First-principles data

Crystal	System	Method	Remark	Result
amorphous InGaZnO_x (In/Ga/Zn molar ratio 2/1/3)	In atom (bonded to 5 O; 3.67 Å from the defect) at interstitial H (charge -1; as H on metal; nearest metals In at 1.8 Å, Ga at 1.9 Å, Zn at 2.5 Å, Zn at 3.2 Å and In at 3.3 Å)	HSE06 on r2SCAN geometries	such values missed their lab check, which had only other elements; a learned potential made the glass; usually not the lowest form at this charge; includes a lasting rearrangement of the glass	nuclear quadrupole interaction constant C_Q(¹¹⁵In) -126 MHz
In-Ga-O in the amorphous phase (In:Ga at. ratio 1:2)	In atom (bonded to 6 O; 3.51 Å from the defect) at an O vacancy (charge +2; the missing O was bonded to 2 In and 1 Ga; nearest metals Ga at 2.2 Å, In at 2.5 Å, Ga at 2.5 Å, In at 2.9 Å and In at 3.5 Å)	LAK on r2SCAN geometries	such values missed their lab check, which had only other elements; a learned potential made the glass	nuclear quadrupole interaction constant C_Q(¹¹⁵In) -118 MHz
In₂O₃ in the amorphous state	In atom (bonded to 4 O; 3.09 Å from the defect) at interstitial H (charge +1; as a hydroxyl; nearest metals In at 2.6 Å, In at 2.7 Å, In at 3.1 Å, In at 3.3 Å and In at 3.4 Å)	r²SCAN	such values missed their lab check, which had only other elements; a learned potential made the glass; includes a lasting rearrangement of the glass	nuclear quadrupole interaction constant C_Q(¹¹⁵In) 255 MHz; EFG tensor asymmetry 0.67
amorphous In-Ga-Zn oxide (In:Ga:Zn = 3:1:1)	In atom (bonded to 5 O; to 6 O without the defect; 2.23 Å from the defect) at an O vacancy (charge +2; the missing O was bonded to 3 In and 1 Zn; nearest metals In at 2.2 Å, In at 2.4 Å, Zn at 2.7 Å, In at 2.7 Å and Zn at 2.9 Å)	r²SCAN	such values missed their lab check, which had only other elements; a learned potential made the glass	nuclear quadrupole interaction constant C_Q(¹¹⁵In) 214 MHz; EFG tensor asymmetry 0.35
In-Zn-O in the amorphous phase (In:Zn at. ratio 2:1)	In atom (bonded to 6 O at 2.12 to 2.26 Å), pristine structure from quench run 4	r2SCAN with semicore states	such values missed their lab check, which had only other elements; a learned potential made the glass	nuclear quadrupole interaction constant C_Q(¹¹⁵In) 126 MHz
amorphous InGaZnO_x (In/Ga/Zn molar ratio 3/1/2)	In atom (bonded to 6 O; 3.81 Å from the defect) at an O vacancy holding one H (charge -1; as H on metal; the missing O was bonded to 1 In and 2 Zn; nearest metals Zn at 1.8 Å, Zn at 2.0 Å, In at 2.1 Å, In at 3.3 Å and Ga at 3.4 Å)	HSE06 on r2SCAN geometries	such values missed their lab check, which had only other elements; a learned potential made the glass; it may ionize in a larger cell; metals trap two of the electrons, and in HSE06 such forms are almost never as stable as charge +1	nuclear quadrupole interaction constant C_Q(¹¹⁵In) 335 MHz
amorphous In-Ga-Zn oxide (In:Ga:Zn = 2:1:2)	In atom (neighbours O at 2.09, 2.12, 2.18 and 2.18 Å; H at 1.81 Å; nearest metal Zn at 2.87 Å; 1.81 Å from the defect) at interstitial H (charge -1; as H on metal; nearest metals In at 1.8 Å, Zn at 1.9 Å, Ga at 2.7 Å, Zn at 2.8 Å and In at 3.6 Å)	LAK on r2SCAN geometries	such values missed their lab check, which had only other elements; a learned potential made the glass; usually not the lowest form at this charge; includes a lasting rearrangement of the glass	nuclear quadrupole interaction constant C_Q(¹¹⁵In) 276 MHz; EFG tensor asymmetry 0.57
In-Zn-O in the amorphous phase (In:Zn at. ratio 5:1)	In atom (bonded to 4 O at 2.03 to 2.15 Å), pristine structure from quench run 7	r2SCAN with semicore states	such values missed their lab check, which had only other elements; a learned potential made the glass	nuclear quadrupole interaction constant C_Q(¹¹⁵In) -260 MHz
In-Ga-O in the amorphous phase (In:Ga at. ratio 1:1)	In atom (bonded to 5 O; 2.93 Å from the defect) at an O vacancy (charge +2; the missing O was bonded to 3 In; nearest metals In at 2.7 Å, In at 2.7 Å, Ga at 2.8 Å, In at 2.9 Å and In at 3.2 Å)	LAK on r2SCAN geometries	such values missed their lab check, which had only other elements; a learned potential made the glass	nuclear quadrupole interaction constant C_Q(¹¹⁵In) 258 MHz
amorphous In-Ga oxide (In:Ga = 2:1)	In atom (bonded to 6 O; 3.91 Å from the defect) at interstitial H (charge +1; as a hydroxyl; nearest metals Ga at 2.3 Å, In at 2.4 Å, Ga at 2.6 Å, In at 3.0 Å and In at 3.4 Å)	r²SCAN	such values missed their lab check, which had only other elements; a learned potential made the glass; the sign means little, as η is near 1	nuclear quadrupole interaction constant C_Q(¹¹⁵In) -146 MHz; EFG tensor asymmetry 0.99
amorphous InGaZnO_x (In/Ga/Zn molar ratio 3/2/1)	In atom (bonded to 5 O; to 6 O without the defect; 3.60 Å from the defect) at interstitial H (charge -1; as a hydroxyl; nearest metals Ga at 2.4 Å, Ga at 2.5 Å, In at 2.6 Å, In at 2.9 Å and Ga at 3.3 Å)	HSE06 on r2SCAN geometries	such values missed their lab check, which had only other elements; a learned potential made the glass; metals trap two of the electrons, and in HSE06 such forms are almost never as stable as charge +1	nuclear quadrupole interaction constant C_Q(¹¹⁵In) -175 MHz
In-Zn-O in the amorphous phase (In:Zn at. ratio 1:2)	In atom (bonded to 6 O; to 5 O without the defect; 2.88 Å from the defect) at interstitial H (charge +1; as a hydroxyl; nearest metals Zn at 2.5 Å, Zn at 2.5 Å, Zn at 2.7 Å, Zn at 2.7 Å and In at 2.8 Å)	r²SCAN	such values missed their lab check, which had only other elements; a learned potential made the glass	nuclear quadrupole interaction constant C_Q(¹¹⁵In) 262 MHz; EFG tensor asymmetry 0.52
amorphous InGaZnO_x (In/Ga/Zn molar ratio 10/1/1)	In atom (with a share of the trapped electrons; neighbours O at 2.14, 2.17, 2.19 and 2.32 Å; nearest metal Ga at 2.75 Å; 1.62 Å from the defect) at an O vacancy (charge 0; the missing O was bonded to 2 In and 1 Ga; nearest metals Ga at 1.5 Å, In at 1.6 Å, In at 2.3 Å, In at 3.2 Å and In at 3.5 Å)	HSE06 on r2SCAN geometries	such values missed their lab check, which had only other elements; a learned potential made the glass	nuclear quadrupole interaction constant C_Q(¹¹⁵In) -336 MHz; EFG tensor asymmetry 0.61
In-Ga-O in the amorphous phase (In:Ga at. ratio 3:1)	In atom (bonded to 6 O and 1 H; to 6 O without the defect; 2.43 Å from the defect) at interstitial H (charge -1; as H on metal; nearest metals In at 2.0 Å, In at 2.1 Å, In at 2.1 Å, In at 2.4 Å and In at 4.0 Å)	r²SCAN	such values missed their lab check, which had only other elements; a learned potential made the glass; usually not the lowest form at this charge	nuclear quadrupole interaction constant C_Q(¹¹⁵In) -206 MHz; EFG tensor asymmetry 0.32
amorphous InGaZnO_x (In/Ga/Zn molar ratio 1/2/1)	In atom (bonded to 5 O at 2.04 to 2.35 Å), pristine structure from quench run 5	r2SCAN with semicore states	such values missed their lab check, which had only other elements; a learned potential made the glass	nuclear quadrupole interaction constant C_Q(¹¹⁵In) 393 MHz
InGaZnO₄ (amorphous, quench rate = 3 K/ps)	In atom (bonded to 4 O and 1 H; to 5 O without the defect; 1.88 Å from the defect) at an O vacancy holding one H (charge +1; as H on metal; the missing O was bonded to 1 In, 1 Ga and 1 Zn; nearest metals Zn at 1.8 Å, In at 2.0 Å, Ga at 2.5 Å, Ga at 3.3 Å and In at 3.7 Å)	LAK on r2SCAN geometries	such values missed their lab check, which had only other elements; a learned potential made the glass	nuclear quadrupole interaction constant C_Q(¹¹⁵In) -131 MHz
amorphous In-Ga-Zn oxide (In:Ga:Zn = 4:1:1)	In atom (neighbours O at 2.08, 2.08, 2.12, 2.13 and 2.34 Å; nearest metal In at 2.94 Å; 2.32 Å from the defect) at an O vacancy (charge +2; the missing O was bonded to 3 In; nearest metals In at 2.3 Å, In at 2.4 Å, In at 2.8 Å, In at 3.6 Å and In at 3.6 Å)	HSE06 on r2SCAN geometries	such values missed their lab check, which had only other elements; a learned potential made the glass; includes a lasting rearrangement of the glass	nuclear quadrupole interaction constant C_Q(¹¹⁵In) 295 MHz; EFG tensor asymmetry 0.06